First-principles data

Q: What does PET-OMAD-S (machine-learned potential) give for monoclinic CuInSiSe4 (C2)?
A: The volume is 24.4 Å³ per atom.

Task: estimate the PBEsol result for orthorhombic Ag6Ni2RhAu3 (Cmmm).
Answer: volume 15.4 Å³ per atom

Q: What does PBEsol give for orthorhombic Ca2MgO3 (Immm)?
A: The volume is 12.2 Å³ per atom.

Q: What does r2SCAN give for CdSnAs2 (P-4m2)?
A: The volume is 28.4 Å³ per atom.

Q: What does PET-MAD-S 1.6 (machine-learned potential) give for tetragonal Ag3Cu7 (P4/mmm)?
A: The volume is 13.2 Å³ per atom.

Task: estimate the HSE06 result for monoclinic Hg2Mg3ZnSSe5 (Cm).
Answer: volume 26.2 Å³ per atom

Task: estimate the PBEsol result for orthorhombic Sr2OTe (Cmcm).
Answer: volume 27.7 Å³ per atom

Task: estimate the MACE-MPA-0 (machine-learned potential) result for Pd4Au4Bi (C2/m).
Answer: volume 17.8 Å³ per atom

Task: estimate the PBEsol result for orthorhombic SrNi2Ge2 (Fmmm) (remark: doubtful: it relaxed to a cell whose proportions differ from the given one's by over 8%).
Answer: volume 17.3 Å³ per atom

Task: estimate the r2SCAN result for tetragonal Ru4Co5 (I4/mmm).
Answer: volume 12.2 Å³ per atom

Q: What does HSE12s give for monoclinic Sr4Ir2CdIn3 (Cm)?
A: The volume is 29.1 Å³ per atom.

Task: estimate the MACE-MPA-0 (machine-learned potential) result for orthorhombic Pb2Sn4TeSSe4 (Cmmm).
Answer: volume 29.1 Å³ per atom